Simulation summary

formula; symmetry; case; functional; remark; result
otherwise H-covered Si(110); -; "reaction GeH2(g) → GeH2* (addition to dangling bonds; the Ge atom bridges the two sites) at two bonded surface atoms (bare Si and bare Si), 1.25 nm² cell"; HSE06-D3(BJ)//r2SCAN+rVV10 with a ωB97M-V cluster correction; not checked against measurements; reaction energy (from the separated reactants to the product) -2.58 eV
amorphous In-Ga-Zn oxide (In:Ga:Zn = 2:2:1); -; "Ga atom (bonded to 5 O; 2.47 Å from the defect) at interstitial H (charge +1; as a hydroxyl; nearest metals Ga at 2.4 Å, In at 2.5 Å, Ga at 2.5 Å, Zn at 2.6 Å and Ga at 2.9 Å)"; DFT (r2SCAN); "such values missed their lab check; a learned potential made the glass"; "quadrupole coupling C_Q of ⁷¹Ga 16.8 MHz; field-gradient asymmetry η 0.53"
C; Fd-3m, no. 227; Ga_C at the (111) CTB, charge -1; DFT (r2SCAN); -; "Bader charge of Ga (on the site nearest the fault plane) 1.32 e; distance from Ga to its nearest atom (on the site nearest the fault plane) 1.782 Å; Bader charge of Ga (far from the fault) 1.33 e; distance from Ga to its nearest atom (far from the fault) 1.779 Å"
amorphous In-Ga oxide (In:Ga = 1:1); -; "O atom (bonded to 1 In and 2 Ga; 2.62 Å from the defect) at an O vacancy (charge 0; the missing O was bonded to 3 Ga; nearest metals Ga at 1.5 Å, Ga at 1.7 Å, Ga at 2.5 Å, In at 3.0 Å and Ga at 3.3 Å)"; DFT (r2SCAN); "not checked against measurements; a learned potential made the glass; with the core hole its sign may differ"; "initial-state O 1s binding-energy shift (relative to its element's mean in the defect-free film) -0.03 eV; initial-state O 1s binding-energy shift (relative to the same atom without the defect) -0.19 eV"
one rhodium atom adsorbed on the bare (0001) face of β-phase Si3N4; -; -; rev-vdW-DF2; "the same calculation in r2SCAN+rVV10 missed its lab check on metal adatoms; the surface is metastable, as it has a lower form"; adsorption energy from the free atom (negative if bound) -5.333 eV
BH2Cl on Rh(111); -; -; optB88-vdW//rev-vdW-DF2; "the same calculation in rev-vdW-DF2 missed its lab check; some starts fell apart, so it may be short-lived"; "adsorption energy (negative if bound) -2.07 eV; formation energy (against BH3(g), HCl(g) and H2(g)) -3.03 eV"
CH3NCCH2 adsorbate on NiSi2(111), Si-terminated; -; -; RPBE//rev-vdW-DF2; the same calculation in rev-vdW-DF2 missed its lab check on binding energies; "harmonic free energy of adsorption at 10 Pa (200 °C) 0.37 eV; harmonic free energy of adsorption at 10 Pa (300 °C) 0.66 eV; harmonic free energy of adsorption at 10 Pa (400 °C) 0.96 eV"
a free-standing (001) film of 8 cation layers cut from tetragonal (P42/nmc) HfO2; -; indexed on a 3.6 × 3.6 × 5.2 Å cell, bare; HSE06 on r2SCAN+rVV10 geometries; "this method missed its lab check; the k-mesh can miss a band edge"; ionisation energy (from the bulk band edge, mean of both faces) 9.09 eV
non-defective Si–O linkage near the a-SiO2/a-InGaZnO4 heterointerface (model 2); -; 2.1 Å into the amorphous SiO2 from interface 1, total charge 0, reaction: Si-O + HCl → Si-Cl + H-O; DFT (r2SCAN); "one path at one site in one model; may include a change elsewhere in the stack; only H's modes are counted, with one too many at the saddle; not checked against measurements"; "zero-point correction to the forward barrier (with hydrogen) 0.058 eV; zero-point correction to the forward barrier (with deuterium) 0.041 eV; zero-point correction to the reverse barrier (with hydrogen) -0.023 eV; zero-point correction to the reverse barrier (with deuterium) -0.016 eV; zero-point correction to the reaction energy (with hydrogen) 0.081 eV; zero-point correction to the reaction energy (with deuterium) 0.057 eV"
gas-phase reaction W(NtBu)2(NMe2)2 → W(NtBu)2(NMe2) + NMe2; -; -; a collision-limit estimate on PBE0-D3(BJ); not checked against measurements; "log10 of an upper bound on the high-pressure rate constant in s⁻¹ (200 °C) -17.7; log10 of an upper bound on the high-pressure rate constant in s⁻¹ (300 °C) -11.1; log10 of an upper bound on the high-pressure rate constant in s⁻¹ (400 °C) -6.4"
C adatom on a freestanding InSe monolayer; -; -; hybrid DFT (HSE06); "the same atoms are lower as another defect; not checked against measurements"; binding energy of the free neutral atom to the sheet (positive if bound) 1.91 eV
the reaction HCOOH* + I* → HCOO* + HI* on Mo(110); -; -; harmonic transition-state theory on rev-vdW-DF2; this method missed its lab check on barriers; "log10 of the forward rate constant in s⁻¹ (200 °C, per site at unit coverages) 0.4; log10 of the forward rate constant in s⁻¹ (300 °C, per site at unit coverages) 2.6; log10 of the forward rate constant in s⁻¹ (400 °C, per site at unit coverages) 4.1; log10 of the backward rate constant in s⁻¹ (300 °C, per site at unit coverages) 12.5"
hydrogenated amorphous silicon carbon nitride (SiCN:H) with 21 at.% H (model composition Si46N32C26H28); -; one NH3 molecule, at one cell's lowest site, centred 1.57 Å from the nearest atom of the undisturbed glass, closest contact H to H 1.62 Å; rev-vdW-DF2 on r2SCAN+rVV10 geometries; "not checked against measurements; the glass is a bond-switching model; bonds of the glass change; for the intact gas, which may also react with the glass"; solution energy (from the free gas, negative if bound) -0.27 eV
lone cesium atom on a free-standing one-layer h-BN membrane with a 21.8° pentagon/heptagon tilt grain boundary of the B-B bonded type; -; -; HSE06+rVV10 on r2SCAN+rVV10 geometries; the same calculation in r2SCAN+rVV10 missed its lab check; "binding energy (at its deepest site, against the free atom, positive if bound) 0.69 eV; energy relative to the free atom (at the transition state for passing through) 9.42 eV; energy relative to an adatom on the pristine sheet (at its deepest site) -0.41 eV; energy relative to an adatom on the pristine sheet (at the transition state for passing through) 9.71 eV"
a-InZnO (In:Zn = 1:2); -; "In atom (bonded to 6 O; 3.59 Å from the defect) at an O vacancy holding two H (charge +2; as one H on metal and a hydroxyl; the missing O was bonded to 2 In and 2 Zn; nearest metals Zn at 2.0 Å, In at 2.1 Å, In at 2.6 Å, Zn at 3.0 Å and Zn at 3.0 Å)"; DFT (r2SCAN); "such values missed their lab check, which had only other elements; a learned potential made the glass"; "quadrupole coupling C_Q of ¹¹⁵In 117 MHz; field-gradient asymmetry η 0.74"
the reaction Ru(Me-amd)2(CO)2(g) + 6 Al(C2H5)3(g) → RuAl6(s) + 2 CH3CHNCH3(g) + 13 C2H4(g) + 6 C2H6(g) + 2 CO(g) + 2 NH3(g); -; Me-amd: N,N'-dimethylacetamidinate; RPBE//rev-vdW-DF2; this method missed its lab check, putting depositions too far uphill; "electronic reaction energy 2.30 eV; reaction free energy with each gas at 1 bar (200 °C) -9.89 eV; reaction free energy with each gas at 1 bar (300 °C) -12.23 eV; reaction free energy with each gas at 1 bar (400 °C) -14.52 eV"
amorphous multicomponent oxide with In, Ga and Zn cations in a mole ratio of 3:1:2; -; "In atom (bonded to 5 O; 3.68 Å from the defect) at an O vacancy holding two H (charge 0; as two H on metals; the missing O was bonded to 4 In; nearest metals In at 1.9 Å, In at 2.2 Å, In at 2.4 Å, In at 2.4 Å and Ga at 3.4 Å)"; HSE06 on r2SCAN geometries; "such values missed their lab check, which had only other elements; a learned potential made the glass"; quadrupole coupling C_Q of ¹¹⁵In -91 MHz
self-trapped holes (a peroxide at charge +2) in amorphous In-Ga oxide (In:Ga = 2:1); -; on atoms within a few Å of an O site at the top of the valence band, originally bonded to Ga at 1.88 Å, In at 2.09 Å, In at 2.55 Å; DFT (r2SCAN); "a learned potential made the glass; not checked against measurements, and a related check on crystals missed; a single hole may be bound too weakly; one site in one model"; effective correlation energy U -0.34 eV
zinc-blende AlAs; F-43m, no. 216; point defect Ge_As, charge -1, no free-carrier scattering; r2SCAN + T-matrix and Boltzmann transport; "this method missed its lab check on dopants that give free carriers; the defect's scattering is probably a little low; the change in the bonds probably reaches beyond the atoms calculated"; "lattice thermal conductivity at 300 K (1e17 defects/cm³) 100 W/(m K); lattice thermal conductivity at 300 K (1e18 defects/cm³) 100 W/(m K); lattice thermal conductivity at 300 K (1e19 defects/cm³) 98.0 W/(m K); lattice thermal conductivity at 300 K (1e20 defects/cm³) 83.0 W/(m K); lattice thermal conductivity at 300 K (1e21 defects/cm³) 48.1 W/(m K)"
amorphous SiO2 film surface with an areal OH density of 4.1/nm²; -; "tricarbonyl(trimethylenemethane)ruthenium adsorbed on a full inhibitor layer of butylphosphonic acid (bound by BuPO3H2 + OH* → PC4H10O3* + H2O; 3.4 per nm²), less one molecule per cell,, 1.45 nm² cell"; HSE06-D3(BJ)//r2SCAN+rVV10; "not checked against measurements; one patch of a glass that a learned potential made; the slab has a lower form"; molecular adsorption energy (negative if bound) -0.71 eV
an adatom of N on free-standing monolayer h-BN; -; -; hybrid DFT (HSE06); such values missed their lab check; "transition level above valence band (+1/0) 0.29 eV; transition level relative to the vacuum level (+1/0) -6.28 eV; transition level above valence band (0/-1) 2.49 eV; transition level relative to the vacuum level (0/-1) -4.08 eV"
SiH3F adsorbed at the Si-terminated (011) face of MnP-structured RhSi, with axes b < a < c; -; -; r2SCAN+rVV10//rev-vdW-DF2; "the same calculation in rev-vdW-DF2 missed its lab check; some starts fell apart, so it may be short-lived"; "adsorption energy (negative if bound) -0.89 eV; formation energy (against HF(g), SiH4(g) and H2(g)) -2.04 eV"
gas-phase reaction GaH2(NEtMe) → GaH2(NHMe) + C2H4; -; -; r2SCAN-D4//PBE0-D3(BJ); not checked against measurements; reaction enthalpy at 298 K 83.1 kJ/mol
amorphous multicomponent oxide with In, Ga and Zn cations in a mole ratio of 2:1:2; -; "Zn atom (bonded to 3 O; to 4 O without the defect; 2.68 Å from the defect) at interstitial H (charge -1; as a hydroxyl; nearest metals Ga at 2.5 Å, Ga at 2.6 Å, Zn at 2.7 Å, Zn at 2.7 Å and Zn at 3.0 Å)"; HSE06 on r2SCAN geometries; "such values missed their lab check; a learned potential made the glass; it may ionize in a larger cell; metals trap two of the electrons, and in HSE06 such forms are almost never as stable as charge +1; includes a lasting rearrangement of the glass"; quadrupole coupling C_Q of ⁶⁷Zn -9.5 MHz